Within r²SCAN, Na3TmY2S6 (C2/m) is found to have an electron effective mass m$_{n}$* (density of states) of 1.4 m_0, an effective density of states in the conduction band at room temperature of 4.3e+19 cm⁻³, a spacing of the two lowest CBs of 0.41 eV, a valence-band hole effective mass of 1.0 m_0, a DOS effective mass m*$_{DOS}$ (holes) of 2.0 m_0 and an effective density of states in the valence band at room temperature of 7.2e+19 cm⁻³.
Within r²SCAN, orthorhombic LiCdNbO$_{4}$ (lithium cadmium niobium oxide) (Cmcm) is found to have an electron effective mass m$_{n}$* (density of states) of 0.84 m_0, an effective density of states in the conduction band at room temperature of 1.9e+19 cm⁻³, a spacing of the two lowest CBs of 0.81 eV, a valence-band hole effective mass of 2.0 m_0, a DOS effective mass m*$_{DOS}$ (holes) of 3.8 m_0 and an effective density of states in the valence band at room temperature of 1.8e+20 cm⁻³.
Within r²SCAN, orthorhombic Cu$_{2}$MnGeTe$_{2}$S$_{2}$ (Fmm2) is found to have an electron effective mass m$_{n}$* (density of states) of 0.81 m_0, an effective density of states in the conduction band at room temperature of 1.8e+19 cm⁻³, a spacing of the two lowest conduction bands in the spin channel of the CBM of 0.55 eV, a valence-band hole effective mass of 0.58 m_0, a DOS effective mass m*$_{DOS}$ (holes) of 1.0 m_0 and an effective density of states in the valence band at room temperature of 2.7e+19 cm⁻³.
rhombohedral CaPu(BO$_{3}$)$_{2}$ (R-3) was studied in r²SCAN, where its electron effective mass m$_{n}$* (density of states) equals 17 m_0, its effective density of states in the conduction band at room temperature equals 1.8e+21 cm⁻³, its spacing of the two lowest conduction bands in the spin channel of the CBM equals 0.49 eV, its energy distance to the bottom of the conduction band of opposite spin equals 1.00 eV, its valence-band hole effective mass equals 9.7 m_0 and its DOS effective mass m*$_{DOS}$ (holes) equals 14 m_0.
BiAsO4 (Cmcm) was studied in r²SCAN, where its electron effective mass m$_{n}$* (density of states) equals 1.5 m_0, its effective density of states in the conduction band at room temperature equals 4.8e+19 cm⁻³, its spacing of the two lowest CBs equals 0.22 eV, its valence-band hole effective mass equals 0.92 m_0, its DOS effective mass m*$_{DOS}$ (holes) equals 4.1 m_0 and its effective density of states in the valence band at room temperature equals 2.1e+20 cm⁻³.
Within r²SCAN+rVV10, trigonal TiVAt$_{6}$ (P-31m) is found to have an electron effective mass m$_{n}$* (density of states) of 1.5 m_0, an effective density of states in the conduction band at room temperature of 4.7e+19 cm⁻³, a spacing of the two lowest conduction bands in the spin channel of the CBM of 0.05 eV, a valence-band hole effective mass of 1.7 m_0, a DOS effective mass m*$_{DOS}$ (holes) of 6.9 m_0 and an effective density of states in the valence band at room temperature of 4.5e+20 cm⁻³.
triclinic C$_{16}$H$_{28}$N$_{2}$O$_{10}$PtS$_{4}$ (P-1) was studied in r²SCAN+rVV10, where its electron effective mass m$_{n}$* (density of states) equals 2.7 m_0, its effective density of states in the conduction band at room temperature equals 1.1e+20 cm⁻³, its spacing of the two lowest CBs equals 0.83 eV, its valence-band hole effective mass equals 9.7 m_0, its DOS effective mass m*$_{DOS}$ (holes) equals 9.5 m_0 and its effective density of states in the valence band at room temperature equals 7.4e+20 cm⁻³.
cubic Cs$_{2}$KScF$_{6}$ (cesium potassium scandium fluoride) (Fm-3m) was studied in r²SCAN, where its electron effective mass m$_{n}$* (density of states) equals 20 m_0, its effective density of states in the conduction band at room temperature equals 2.2e+21 cm⁻³, its spacing of the two lowest CBs equals 0.00 eV, its valence-band hole effective mass equals 15 m_0, its DOS effective mass m*$_{DOS}$ (holes) equals 34 m_0 and its effective density of states in the valence band at room temperature equals 4.9e+21 cm⁻³.
rhombohedral Cs$_{3}$Rb$_{3}$ZnF$_{8}$ (cesium rubidium zinc fluoride) (R-3m) was studied in r²SCAN, where its electron effective mass m$_{n}$* (density of states) equals 0.61 m_0, its effective density of states in the conduction band at room temperature equals 1.2e+19 cm⁻³, its spacing of the two lowest CBs equals 1.94 eV, its valence-band hole effective mass equals 50 m_0, its DOS effective mass m*$_{DOS}$ (holes) equals 35 m_0 and its effective density of states in the valence band at room temperature equals 5.1e+21 cm⁻³.
Within r²SCAN+rVV10, monoclinic Li$_{2}$Pb$_{3}$Cl$_{8}$ (lithium lead chloride) (C2/m) is found to have an electron effective mass m$_{n}$* (density of states) of 1.7 m_0, an effective density of states in the conduction band at room temperature of 5.5e+19 cm⁻³, a spacing of the two lowest CBs of 0.39 eV, a valence-band hole effective mass of 1.7 m_0, a DOS effective mass m*$_{DOS}$ (holes) of 1.9 m_0 and an effective density of states in the valence band at room temperature of 6.8e+19 cm⁻³.
rhombohedral Cs$_{4}$LaPm$_{3}$Se$_{8}$ (cesium lanthanum promethium selenide) (R-3m) was studied in r²SCAN+rVV10, where its electron effective mass m$_{n}$* (density of states) equals 1.1 m_0, its effective density of states in the conduction band at room temperature equals 2.8e+19 cm⁻³, its spacing of the two lowest CBs equals 0.00 eV, its valence-band hole effective mass equals 0.85 m_0, its DOS effective mass m*$_{DOS}$ (holes) equals 1.7 m_0 and its effective density of states in the valence band at room temperature equals 5.4e+19 cm⁻³.
Within r²SCAN, orthorhombic Mg$_{3}$Ti$_{2}$O$_{7}$ (magnesium titanium oxide) (Cmc2$_{1}$) is found to have an electron effective mass m$_{n}$* (density of states) of 4.4 m_0, an effective density of states in the conduction band at room temperature of 2.3e+20 cm⁻³, a spacing of the two lowest CBs of 0.01 eV, a valence-band hole effective mass of 2.0 m_0, a DOS effective mass m*$_{DOS}$ (holes) of 3.5 m_0 and an effective density of states in the valence band at room temperature of 1.6e+20 cm⁻³.
Within r²SCAN+rVV10, monoclinic AgGeF$_{6}$ (C2/m) is found to have an electron effective mass m$_{n}$* (density of states) of 7.6 m_0, an effective density of states in the conduction band at room temperature of 5.2e+20 cm⁻³, a spacing of the two lowest conduction bands in the spin channel of the CBM of 4.21 eV, a valence-band hole effective mass of 2.8 m_0, a DOS effective mass m*$_{DOS}$ (holes) of 5.4 m_0 and an effective density of states in the valence band at room temperature of 3.2e+20 cm⁻³.
Within r²SCAN+rVV10, monoclinic LiBa$_{2}$AsO (P2$_{1}$/m) is found to have an electron effective mass m$_{n}$* (density of states) of 0.75 m_0, an effective density of states in the conduction band at room temperature of 1.6e+19 cm⁻³, a spacing of the two lowest CBs of 0.75 eV, a valence-band hole effective mass of 0.66 m_0, a DOS effective mass m*$_{DOS}$ (holes) of 2.1 m_0 and an effective density of states in the valence band at room temperature of 7.4e+19 cm⁻³.
orthorhombic K$_{3}$SnIrCl$_{8}$ (potassium tin iridium chloride) (Pmn2$_{1}$) was studied in r²SCAN+rVV10, where its electron effective mass m$_{n}$* (density of states) equals 2.3 m_0, its effective density of states in the conduction band at room temperature equals 8.8e+19 cm⁻³, its spacing of the two lowest CBs equals 0.08 eV, its valence-band hole effective mass equals 45 m_0, its DOS effective mass m*$_{DOS}$ (holes) equals 20 m_0 and its effective density of states in the valence band at room temperature equals 2.2e+21 cm⁻³.
monoclinic Rb$_{2}$BaHg$_{2}$S$_{4}$ (rubidium barium mercury sulfide) (C2/m) was studied in r²SCAN+rVV10, where its electron effective mass m$_{n}$* (density of states) equals 0.29 m_0, its effective density of states in the conduction band at room temperature equals 4e+18 cm⁻³, its spacing of the two lowest CBs equals 0.59 eV, its valence-band hole effective mass equals 1.5 m_0, its DOS effective mass m*$_{DOS}$ (holes) equals 5.9 m_0 and its effective density of states in the valence band at room temperature equals 3.6e+20 cm⁻³.
Within r²SCAN, monoclinic Na$_{3}$La$_{2}$TiS$_{6}$ (sodium lanthanum titanium sulfide) (C2/m) is found to have an electron effective mass m$_{n}$* (density of states) of 3.8 m_0, an effective density of states in the conduction band at room temperature of 1.9e+20 cm⁻³, a spacing of the two lowest conduction bands in the spin channel of the CBM of 0.02 eV, a valence-band hole effective mass of 15 m_0, a DOS effective mass m*$_{DOS}$ (holes) of 15 m_0 and an effective density of states in the valence band at room temperature of 1.5e+21 cm⁻³.
monoclinic KCrP$_{2}$Se$_{5}$S$_{2}$ (C2) was studied in r²SCAN+rVV10, where its electron effective mass m$_{n}$* (density of states) equals 7.4 m_0, its effective density of states in the conduction band at room temperature equals 5e+20 cm⁻³, its spacing of the two lowest conduction bands in the spin channel of the CBM equals 0.03 eV, its valence-band hole effective mass equals 5.5 m_0, its DOS effective mass m*$_{DOS}$ (holes) equals 7.0 m_0 and its effective density of states in the valence band at room temperature equals 4.6e+20 cm⁻³.
Within r²SCAN, KAgGeF6 (P312) is found to have an electron effective mass m$_{n}$* (density of states) of 0.65 m_0, an effective density of states in the conduction band at room temperature of 1.3e+19 cm⁻³, a spacing of the two lowest CBs of 3.70 eV, a valence-band hole effective mass of 44 m_0, a DOS effective mass m*$_{DOS}$ (holes) of 35 m_0 and an effective density of states in the valence band at room temperature of 5.2e+21 cm⁻³.
Within r²SCAN+rVV10, Sc2Br2Cl (C2/m) is found to have an electron effective mass m$_{n}$* (density of states) of 3.4 m_0, an effective density of states in the conduction band at room temperature of 1.6e+20 cm⁻³, a spacing of the two lowest CBs of 0.09 eV, a valence-band hole effective mass of 3.7 m_0, a DOS effective mass m*$_{DOS}$ (holes) of 3.6 m_0 and an effective density of states in the valence band at room temperature of 1.7e+20 cm⁻³.
Within r²SCAN, monoclinic Ba$_{3}$PoO$_{6}$ (P2$_{1}$/c) is found to have an electron effective mass m$_{n}$* (density of states) of 0.73 m_0, an effective density of states in the conduction band at room temperature of 1.6e+19 cm⁻³, a spacing of the two lowest CBs of 0.18 eV, a valence-band hole effective mass of 5.5 m_0, a DOS effective mass m*$_{DOS}$ (holes) of 9.6 m_0 and an effective density of states in the valence band at room temperature of 7.5e+20 cm⁻³.
MgHgS2 (Pna21) was studied in r²SCAN, where its electron effective mass m$_{n}$* (density of states) equals 0.23 m_0, its effective density of states in the conduction band at room temperature equals 2.7e+18 cm⁻³, its spacing of the two lowest CBs equals 1.05 eV, its valence-band hole effective mass equals 1.7 m_0, its DOS effective mass m*$_{DOS}$ (holes) equals 2.3 m_0 and its effective density of states in the valence band at room temperature equals 8.9e+19 cm⁻³.
trigonal CsLiSeO$_{4}$ (P31c) was studied in r²SCAN, where its electron effective mass m$_{n}$* (density of states) equals 0.64 m_0, its effective density of states in the conduction band at room temperature equals 1.3e+19 cm⁻³, its spacing of the two lowest CBs equals 0.92 eV, its valence-band hole effective mass equals 4.7 m_0, its DOS effective mass m*$_{DOS}$ (holes) equals 7.9 m_0 and its effective density of states in the valence band at room temperature equals 5.6e+20 cm⁻³.
Within r²SCAN+rVV10, monoclinic C$_{10}$H$_{6}$N$_{2}$O$_{4}$ (C2/c) is found to have an electron effective mass m$_{n}$* (density of states) of 8.7 m_0, an effective density of states in the conduction band at room temperature of 6.5e+20 cm⁻³, a spacing of the two lowest CBs of 0.05 eV, a valence-band hole effective mass of 14 m_0, a DOS effective mass m*$_{DOS}$ (holes) of 12 m_0 and an effective density of states in the valence band at room temperature of 1e+21 cm⁻³.
Within r²SCAN+rVV10, tetragonal FrNa$_{2}$NbSe$_{4}$ (francium sodium niobium selenide) (I-42m) is found to have an electron effective mass m$_{n}$* (density of states) of 1.0 m_0, an effective density of states in the conduction band at room temperature of 2.7e+19 cm⁻³, a spacing of the two lowest CBs of 0.18 eV, a valence-band hole effective mass of 2.1 m_0, a DOS effective mass m*$_{DOS}$ (holes) of 5.8 m_0 and an effective density of states in the valence band at room temperature of 3.5e+20 cm⁻³.
Within r²SCAN, monoclinic Na$_{2}$Pb$_{2}$MgO$_{6}$ (sodium lead magnesium oxide) (C2/m) is found to have an electron effective mass m$_{n}$* (density of states) of 0.37 m_0, an effective density of states in the conduction band at room temperature of 5.6e+18 cm⁻³, a spacing of the two lowest CBs of 2.68 eV, a valence-band hole effective mass of 4.3 m_0, a DOS effective mass m*$_{DOS}$ (holes) of 8.4 m_0 and an effective density of states in the valence band at room temperature of 6.1e+20 cm⁻³.
orthorhombic Mg$_{2}$TiO$_{2}$(BO$_{3}$) (Pbam) was studied in r²SCAN+U, where its electron effective mass m$_{n}$* (density of states) equals 6.2 m_0, its effective density of states in the conduction band at room temperature equals 3.9e+20 cm⁻³, its spacing of the two lowest conduction bands in the spin channel of the CBM equals 0.00 eV, its valence-band hole effective mass equals 26 m_0, its DOS effective mass m*$_{DOS}$ (holes) equals 26 m_0 and its effective density of states in the valence band at room temperature equals 3.2e+21 cm⁻³.
Within r²SCAN, Li4Sm3HoSe8 (R-3m) is found to have an electron effective mass m$_{n}$* (density of states) of 0.67 m_0, an effective density of states in the conduction band at room temperature of 1.4e+19 cm⁻³, a spacing of the two lowest CBs of 0.03 eV, a valence-band hole effective mass of 0.76 m_0, a DOS effective mass m*$_{DOS}$ (holes) of 1.9 m_0 and an effective density of states in the valence band at room temperature of 6.4e+19 cm⁻³.
Within r²SCAN, monoclinic Nd(SO$_{4}$)(OH) (neodymium hydroxide sulfate) (P2$_{1}$/c) is found to have an electron effective mass m$_{n}$* (density of states) of 2.5 m_0, an effective density of states in the conduction band at room temperature of 1e+20 cm⁻³, a spacing of the two lowest CBs of 0.00 eV, a valence-band hole effective mass of 3.4 m_0, a DOS effective mass m*$_{DOS}$ (holes) of 6.3 m_0 and an effective density of states in the valence band at room temperature of 4e+20 cm⁻³.
Within r²SCAN, monoclinic CaGeO$_{2}$(OH)$_{2}$ (Cc) is found to have an electron effective mass m$_{n}$* (density of states) of 0.45 m_0, an effective density of states in the conduction band at room temperature of 7.6e+18 cm⁻³, a spacing of the two lowest CBs of 2.65 eV, a valence-band hole effective mass of 3.3 m_0, a DOS effective mass m*$_{DOS}$ (holes) of 9.8 m_0 and an effective density of states in the valence band at room temperature of 7.7e+20 cm⁻³.
rhombohedral HgGeF$_{6}$ (R-3) was studied in r²SCAN, where its electron effective mass m$_{n}$* (density of states) equals 0.57 m_0, its effective density of states in the conduction band at room temperature equals 1.1e+19 cm⁻³, its valence-band hole effective mass equals 5.6 m_0, its DOS effective mass m*$_{DOS}$ (holes) equals 14 m_0, its effective density of states in the valence band at room temperature equals 1.3e+21 cm⁻³ and its energy separation ΔE to the next valence band equals 0.00 eV.
Ca2AlVO5 (Cm) was studied in r²SCAN+U, where its electron effective mass m$_{n}$* (density of states) equals 8.7 m_0, its effective density of states in the conduction band at room temperature equals 6.5e+20 cm⁻³, its spacing of the two lowest conduction bands in the spin channel of the CBM equals 0.04 eV, its valence-band hole effective mass equals 4.4 m_0, its DOS effective mass m*$_{DOS}$ (holes) equals 8.2 m_0 and its effective density of states in the valence band at room temperature equals 5.9e+20 cm⁻³.